Simulation summary

Crystal	Symmetry	Case	Method	Remark	Result
zincite (zinc oxide)	-	iron atom occupying a zinc lattice site, charge state +1, 5 unpaired electrons, free-carrier scattering neglected, defect concentration 1 × 10²⁰ cm⁻³	PBEsol (partly with r2SCAN force constants) + T-matrix and Boltzmann transport	the same calculation in r2SCAN missed its lab check on dopants that give free carriers; the defect's scattering is probably a little low; leaves out scattering by the defect's spin or reorientation	average inverse phonon lifetime due to defects at 1.5 THz 0.28 ns⁻¹; average inverse phonon lifetime due to defects at 2 THz 1.0 ns⁻¹; average inverse phonon lifetime due to defects at 3 THz 11 ns⁻¹; average inverse phonon lifetime due to defects at 4 THz 18 ns⁻¹
c-boron arsenide	-	phosphorus atom occupying an arsenic lattice site, with 1 × 10²⁰ cm⁻³ of charge-neutral defects	r2SCAN + T-matrix and Boltzmann transport	this method missed its lab check	average inverse phonon lifetime due to defects at 1.5 THz 0.075 ns⁻¹; average inverse phonon lifetime due to defects at 2 THz 0.24 ns⁻¹; average inverse phonon lifetime due to defects at 3 THz 1.2 ns⁻¹; average inverse phonon lifetime due to defects at 4 THz 5.0 ns⁻¹; average inverse phonon lifetime due to defects at 6 THz 34 ns⁻¹; average inverse phonon lifetime due to defects at 8 THz 52 ns⁻¹
B1 magnesium oxide	-	zinc atom occupying a magnesium lattice site, with 1 × 10²⁰ cm⁻³ of charge-neutral defects	HSE06 (partly with r2SCAN force constants) + T-matrix and Boltzmann transport	the same calculation in r2SCAN missed its lab check	average inverse phonon lifetime due to defects at 2 THz 0.38 ns⁻¹; average inverse phonon lifetime due to defects at 3 THz 3.3 ns⁻¹; average inverse phonon lifetime due to defects at 4 THz 30 ns⁻¹; average inverse phonon lifetime due to defects at 6 THz 110 ns⁻¹; average inverse phonon lifetime due to defects at 8 THz 31 ns⁻¹; average inverse phonon lifetime due to defects at 12 THz 27 ns⁻¹
diamond cubic silicon	-	hydrogen at an interstitial site, net charge +1 per defect, number density 1 x 10^20/cm^3, scattering by free charge carriers excluded	r2SCAN + T-matrix and Boltzmann transport	this method missed its lab check on dopants that give free carriers; rough, as an atom is too loosely held to be harmonic	average inverse phonon lifetime due to defects at 1 THz 0.0072 ns⁻¹; average inverse phonon lifetime due to defects at 1.5 THz 0.042 ns⁻¹; average inverse phonon lifetime due to defects at 2 THz 0.24 ns⁻¹; average inverse phonon lifetime due to defects at 3 THz 130 ns⁻¹; average inverse phonon lifetime due to defects at 4 THz 74 ns⁻¹; average inverse phonon lifetime due to defects at 6 THz 23 ns⁻¹
monoclinic zirconia	P21/c	boron atom occupying a zirconium lattice site, q = -1, B relaxed off-site to a vacancy–interstitial-like geometry, no electron–phonon scattering, defect density 1e20 cm⁻³	r2SCAN + T-matrix and Boltzmann transport	this method missed its lab check on dopants that give free carriers; the defect's scattering is probably a little low; the host's anharmonic force constants fit less well than usual	average inverse phonon lifetime due to defects at 1.5 THz 7.9 ns⁻¹; average inverse phonon lifetime due to defects at 2 THz 26 ns⁻¹; average inverse phonon lifetime due to defects at 3 THz 110 ns⁻¹; average inverse phonon lifetime due to defects at 4 THz 140 ns⁻¹; average inverse phonon lifetime due to defects at 6 THz 180 ns⁻¹; average inverse phonon lifetime due to defects at 8 THz 190 ns⁻¹
ZB gallium arsenide	-	niobium atom occupying a gallium lattice site, charge state 0, 2 unpaired spins, defect concentration 1e20 cm⁻³	r2SCAN + T-matrix and Boltzmann transport	this method missed its lab check; leaves out scattering by the defect's spin or reorientation	average inverse phonon lifetime due to defects at 0.5 THz 0.028 ns⁻¹; average inverse phonon lifetime due to defects at 1 THz 0.55 ns⁻¹; average inverse phonon lifetime due to defects at 1.5 THz 4.4 ns⁻¹; average inverse phonon lifetime due to defects at 2 THz 39 ns⁻¹; average inverse phonon lifetime due to defects at 3 THz 26 ns⁻¹; average inverse phonon lifetime due to defects at 4 THz 2.8 ns⁻¹
2H-aluminum nitride	-	lithium at an interstitial site, net charge +1 per defect, number density 1 x 10^20/cm^3, scattering by free charge carriers excluded	r2SCAN + T-matrix and Boltzmann transport	this method missed its lab check on dopants that give free carriers; the defect's scattering is probably a little low	average inverse phonon lifetime due to defects at 2 THz 0.10 ns⁻¹; average inverse phonon lifetime due to defects at 3 THz 0.54 ns⁻¹; average inverse phonon lifetime due to defects at 4 THz 1.8 ns⁻¹; average inverse phonon lifetime due to defects at 6 THz 13 ns⁻¹; average inverse phonon lifetime due to defects at 8 THz 74 ns⁻¹; average inverse phonon lifetime due to defects at 12 THz 87 ns⁻¹
zincblende aluminum arsenide	-	chlorine atom occupying an arsenic lattice site, net charge +2 per defect, number density 1 x 10^20/cm^3, scattering by free charge carriers excluded	PBEsol (partly with r2SCAN force constants) + T-matrix and Boltzmann transport	the same calculation in r2SCAN missed its lab check on dopants that give free carriers; the defect's scattering is probably a little low; rough, as an atom is too loosely held to be harmonic	average inverse phonon lifetime due to defects at 0.5 THz 550 ns⁻¹; average inverse phonon lifetime due to defects at 1 THz 120 ns⁻¹; average inverse phonon lifetime due to defects at 1.5 THz 24 ns⁻¹; average inverse phonon lifetime due to defects at 2 THz 28 ns⁻¹; average inverse phonon lifetime due to defects at 3 THz 71 ns⁻¹; average inverse phonon lifetime due to defects at 4 THz 87 ns⁻¹
monoclinic gallium oxide	-	arsenic atom occupying a gallium lattice site, 1 × 10²⁰ charge-neutral defects per cm³ on octahedral gallium sites	HSE06 (partly with r2SCAN force constants) + T-matrix and Boltzmann transport	the same calculation in r2SCAN missed its lab check; the longest shear waves are probably too slow	average inverse phonon lifetime due to defects at 1 THz 0.13 ns⁻¹
zincblende gallium phosphide	F-43m	oxygen at an interstitial site, net charge -2 per defect, number density 1 x 10^20/cm^3, scattering by free charge carriers excluded	PBEsol (partly with r2SCAN force constants) + T-matrix and Boltzmann transport	the same calculation in r2SCAN missed its lab check on dopants that give free carriers; the defect's scattering is probably a little low	average inverse phonon lifetime due to defects at 0.5 THz 0.029 ns⁻¹; average inverse phonon lifetime due to defects at 1 THz 0.54 ns⁻¹; average inverse phonon lifetime due to defects at 1.5 THz 4.0 ns⁻¹; average inverse phonon lifetime due to defects at 2 THz 32 ns⁻¹; average inverse phonon lifetime due to defects at 3 THz 86 ns⁻¹
β-silicon nitride	-	hydrogen atom occupying a nitrogen lattice site, N 2c site on the threefold axis, neutral charge state, H relaxed off-site, defect concentration 1 × 10²⁰ cm⁻³	HSE06 (partly with r2SCAN force constants) + T-matrix and Boltzmann transport	the same calculation in r2SCAN missed its lab check; this method makes the pure crystal's conductivity far too high; rough, as an atom is too loosely held to be harmonic	average inverse phonon lifetime due to defects at 2 THz 4.7 ns⁻¹; average inverse phonon lifetime due to defects at 3 THz 29 ns⁻¹; average inverse phonon lifetime due to defects at 4 THz 89 ns⁻¹; average inverse phonon lifetime due to defects at 6 THz 160 ns⁻¹; average inverse phonon lifetime due to defects at 8 THz 130 ns⁻¹; average inverse phonon lifetime due to defects at 12 THz 110 ns⁻¹
4H-silicon carbide	-	vanadium atom occupying a silicon lattice site, 4H polytype, quasicubic silicon site, +1 charge state, defect density 1 × 10²⁰ cm⁻³, without phonon-electron scattering	PBEsol (partly with r2SCAN force constants) + T-matrix and Boltzmann transport	the same calculation in r2SCAN missed its lab check on dopants that give free carriers; the defect's scattering is probably a little low; from a small supercell, whose images affect the defect strongly	average inverse phonon lifetime due to defects at 2 THz 0.24 ns⁻¹; average inverse phonon lifetime due to defects at 3 THz 1.3 ns⁻¹; average inverse phonon lifetime due to defects at 4 THz 5.0 ns⁻¹; average inverse phonon lifetime due to defects at 6 THz 97 ns⁻¹; average inverse phonon lifetime due to defects at 8 THz 110 ns⁻¹; average inverse phonon lifetime due to defects at 12 THz 64 ns⁻¹
zincblende Ge0.5Si0.5	F-43m	zinc atom occupying a silicon lattice site, ordered host, 1×10²⁰ defects per cm³ in charge state -2, excluding free-carrier scattering	r2SCAN + T-matrix and Boltzmann transport	this method missed its lab check on dopants that give free carriers; the real, disordered material conducts heat much less well	average inverse phonon lifetime due to defects at 0.5 THz 0.011 ns⁻¹; average inverse phonon lifetime due to defects at 1 THz 0.20 ns⁻¹; average inverse phonon lifetime due to defects at 1.5 THz 1.6 ns⁻¹; average inverse phonon lifetime due to defects at 2 THz 17 ns⁻¹; average inverse phonon lifetime due to defects at 3 THz 91 ns⁻¹; average inverse phonon lifetime due to defects at 4 THz 55 ns⁻¹
monoclinic hafnium oxide	P21/c	silicon atom occupying a hafnium lattice site, charge q = 0, with off-site relaxation of Si, n_def = 1×10²⁰ cm⁻³	HSE06 (partly with r2SCAN force constants) + T-matrix and Boltzmann transport	the same calculation in r2SCAN missed its lab check; the host's anharmonic force constants fit less well than usual	average inverse phonon lifetime due to defects at 1.5 THz 9.1 ns⁻¹; average inverse phonon lifetime due to defects at 2 THz 37 ns⁻¹; average inverse phonon lifetime due to defects at 3 THz 92 ns⁻¹; average inverse phonon lifetime due to defects at 4 THz 110 ns⁻¹; average inverse phonon lifetime due to defects at 6 THz 120 ns⁻¹; average inverse phonon lifetime due to defects at 8 THz 160 ns⁻¹
wurtzite gallium nitride	-	phosphorus atom occupying a gallium lattice site, net charge +2 per defect, number density 1 x 10^20/cm^3, scattering by free charge carriers excluded	r2SCAN + T-matrix and Boltzmann transport	this method missed its lab check on dopants that give free carriers; the defect's scattering is probably a little low	average inverse phonon lifetime due to defects at 1 THz 0.024 ns⁻¹; average inverse phonon lifetime due to defects at 1.5 THz 0.13 ns⁻¹; average inverse phonon lifetime due to defects at 2 THz 0.45 ns⁻¹; average inverse phonon lifetime due to defects at 3 THz 2.9 ns⁻¹; average inverse phonon lifetime due to defects at 4 THz 15 ns⁻¹; average inverse phonon lifetime due to defects at 6 THz 76 ns⁻¹
corundum (alumina)	-	phosphorus atom occupying an oxygen lattice site, q = +5, P relaxed off-site to a vacancy–interstitial-like geometry, no electron–phonon scattering, defect density 1e20 cm⁻³	r2SCAN + T-matrix and Boltzmann transport	this method missed its lab check on dopants that give free carriers; the defect's scattering is probably a little low	average inverse phonon lifetime due to defects at 2 THz 4.8 ns⁻¹; average inverse phonon lifetime due to defects at 3 THz 35 ns⁻¹; average inverse phonon lifetime due to defects at 4 THz 350 ns⁻¹; average inverse phonon lifetime due to defects at 6 THz 370 ns⁻¹; average inverse phonon lifetime due to defects at 8 THz 330 ns⁻¹; average inverse phonon lifetime due to defects at 12 THz 310 ns⁻¹
diamond (carbon)	-	lithium at an interstitial site, net charge -1 per defect, number density 1 x 10^20/cm^3, scattering by free charge carriers excluded	PBEsol (partly with r2SCAN force constants) + T-matrix and Boltzmann transport	the same calculation in r2SCAN missed its lab check on dopants that give free carriers; from a small supercell, whose images affect the defect strongly	average inverse phonon lifetime due to defects at 4 THz 0.26 ns⁻¹; average inverse phonon lifetime due to defects at 6 THz 1.5 ns⁻¹; average inverse phonon lifetime due to defects at 8 THz 5.7 ns⁻¹; average inverse phonon lifetime due to defects at 12 THz 55 ns⁻¹; average inverse phonon lifetime due to defects at 16 THz 160 ns⁻¹; average inverse phonon lifetime due to defects at 24 THz 110 ns⁻¹
wurtzite beryllium oxide	-	boron atom occupying a beryllium lattice site, off-centre B configuration, q = -1, n_def = 1 × 10^20 cm^-3, phonon–electron scattering omitted	PBEsol (partly with r2SCAN force constants) + T-matrix and Boltzmann transport	the same calculation in r2SCAN missed its lab check on dopants that give free carriers; the defect's scattering is probably a little low	average inverse phonon lifetime due to defects at 3 THz 4.9 ns⁻¹; average inverse phonon lifetime due to defects at 4 THz 27 ns⁻¹; average inverse phonon lifetime due to defects at 6 THz 150 ns⁻¹; average inverse phonon lifetime due to defects at 8 THz 130 ns⁻¹; average inverse phonon lifetime due to defects at 12 THz 160 ns⁻¹; average inverse phonon lifetime due to defects at 16 THz 160 ns⁻¹
ZnInGaO4	R3m	Zr on Ga's site, ordered model, charge +1, no free-carrier scattering, 1e20 defects/cm³	PBEsol (partly with r2SCAN force constants) + T-matrix and Boltzmann transport	the same calculation in r2SCAN missed its lab check on dopants that give free carriers; the defect's scattering is probably a little low; the real, disordered material conducts heat much less well	average inverse phonon lifetime due to defects at 0.5 THz 0.0058 ns⁻¹; average inverse phonon lifetime due to defects at 1 THz 0.096 ns⁻¹; average inverse phonon lifetime due to defects at 1.5 THz 0.55 ns⁻¹; average inverse phonon lifetime due to defects at 2 THz 2.3 ns⁻¹; average inverse phonon lifetime due to defects at 3 THz 29 ns⁻¹; average inverse phonon lifetime due to defects at 4 THz 41 ns⁻¹
c-indium oxide	-	boron atom occupying an indium lattice site, 1×10²⁰ cm⁻³ of neutral B_In defects, C2 host site, B relaxed into an interstitial-vacancy-like configuration	HSE06 (partly with r2SCAN force constants) + T-matrix and Boltzmann transport	the same calculation in r2SCAN missed its lab check	average inverse phonon lifetime due to defects at 0.5 THz 0.20 ns⁻¹; average inverse phonon lifetime due to defects at 1 THz 3.5 ns⁻¹; average inverse phonon lifetime due to defects at 1.5 THz 26 ns⁻¹; average inverse phonon lifetime due to defects at 2 THz 100 ns⁻¹; average inverse phonon lifetime due to defects at 3 THz 140 ns⁻¹; average inverse phonon lifetime due to defects at 4 THz 130 ns⁻¹
wurtzite InN	P63mc	Ga on In's site, neutral, 1e20 defects/cm³	HSE06 (partly with r2SCAN force constants) + T-matrix and Boltzmann transport	the same calculation in r2SCAN missed its lab check	average inverse phonon lifetime due to defects at 0.5 THz 0.0058 ns⁻¹; average inverse phonon lifetime due to defects at 1 THz 0.097 ns⁻¹; average inverse phonon lifetime due to defects at 1.5 THz 0.54 ns⁻¹; average inverse phonon lifetime due to defects at 2 THz 1.9 ns⁻¹; average inverse phonon lifetime due to defects at 3 THz 21 ns⁻¹; average inverse phonon lifetime due to defects at 4 THz 43 ns⁻¹
diamond-cubic Ge	Fd-3m	interstitial Fe, charge +1, 3 unpaired electrons, no free-carrier scattering, 1e20 defects/cm³	r2SCAN + T-matrix and Boltzmann transport	this method missed its lab check on dopants that give free carriers; leaves out scattering by the defect's spin or reorientation; rough, as its electronic state depends on the k-points; rough, as an atom is too loosely held to be harmonic	average inverse phonon lifetime due to defects at 0.5 THz 0.080 ns⁻¹; average inverse phonon lifetime due to defects at 1 THz 96 ns⁻¹; average inverse phonon lifetime due to defects at 1.5 THz 53 ns⁻¹; average inverse phonon lifetime due to defects at 2 THz 38 ns⁻¹; average inverse phonon lifetime due to defects at 3 THz 49 ns⁻¹; average inverse phonon lifetime due to defects at 4 THz 28 ns⁻¹
boron nitride	F-43m	fluorine atom occupying a nitrogen lattice site, with 1 × 10²⁰ cm⁻³ of charge-neutral defects	PBEsol (partly with r2SCAN force constants) + T-matrix and Boltzmann transport	the same calculation in r2SCAN missed its lab check; from a small supercell, whose images affect the defect strongly; rough, as a distortion around the defect is nearly unstable	average inverse phonon lifetime due to defects at 3 THz 1.1 ns⁻¹; average inverse phonon lifetime due to defects at 4 THz 8.9 ns⁻¹; average inverse phonon lifetime due to defects at 6 THz 55 ns⁻¹; average inverse phonon lifetime due to defects at 8 THz 17 ns⁻¹; average inverse phonon lifetime due to defects at 12 THz 110 ns⁻¹; average inverse phonon lifetime due to defects at 16 THz 130 ns⁻¹
cubic aluminum antimonide	-	beryllium atom occupying an aluminum lattice site, net charge -1 per defect, number density 1 x 10^20/cm^3, scattering by free charge carriers excluded	r2SCAN + T-matrix and Boltzmann transport	this method missed its lab check on dopants that give free carriers; the defect's scattering is probably a little low	average inverse phonon lifetime due to defects at 0.5 THz 0.0037 ns⁻¹; average inverse phonon lifetime due to defects at 1 THz 0.091 ns⁻¹; average inverse phonon lifetime due to defects at 1.5 THz 1.1 ns⁻¹; average inverse phonon lifetime due to defects at 2 THz 8.2 ns⁻¹; average inverse phonon lifetime due to defects at 3 THz 19 ns⁻¹